{"formula": "FeSi", "sg": "P63/mmc", "case": "input structure: wurtzite (B4)", "xc": "LDA", "remark": "doubtful", "total-energy difference E − E_P213 [meV atom⁻¹]": 849.9}
{"formula": "CoSi", "sg": "Fm-3m", "xc": "SevenNet-0 (machine-learned potential)", "total-energy difference E − E_P213 [meV atom⁻¹]": 535.5}
{"formula": "RuGe", "sg": "F-43m", "xc": "PBE", "remark": "doubtful: it includes the strain energy of another functional's geometry", "total-energy difference E − E_P213 [meV atom⁻¹]": 779.7}